Calculated properties

At the r²SCAN level, a Zn atom (neighbours O at 1.88, 1.90 and 2.02 Å; H at 1.73 Å; nearest metal Zn at 2.71 Å; 1.73 Å from the defect) at interstitial H (charge 0; as H on metal; nearest metals Zn at 1.7 Å, Zn at 1.7 Å, Ga at 3.1 Å, Ga at 3.2 Å and Zn at 3.4 Å) in InGaZnO4 (amorphous) (remark: a learned potential made the glass; the structure isn't a minimum in HSE06; this form is never the stable one in HSE06) shows a s-projected atomic spin population (PAW sphere) of -0.007 electrons, an atomic p spin population (PAW sphere) of 0.011 electrons and a net spin of d character in the atom's projector augmented-wave sphere of 0.056 electrons.